Simulation summary

crystal, symmetry, system, method, remark, result, measured
Cl6Cs2Pt, Fm-3m, +1.5% [001] uniaxial strain, PBE, -, volumetric mass density 3.739 g/cc; mean distance to the closest neighbouring atom 2.663 Å; minimum first-shell coordination distance d_min of Pt 2.353 Å; maximum first-shell Pt–neighbour separation r_max 2.353 Å; average Poisson strain -0.425 %, unstrained Cl6Cs2Pt (Fm-3m): density 4.197 g/cm³
TaMo2, Fmmm, -, LDA, doubtful: it includes the strain energy of another functional's geometry, ΔE_f -0.06 eV atom⁻¹, -